Computed values

Co2NiSi6 (Immm) by vdW-DF-cx → electronic density of states near the Fermi level (within about 0.2 eV) 0.222 states/eV per atom
Bi2Te2Se (R-3m), sheet, 1 layer by HSE06@PBE → EA 4.25 eV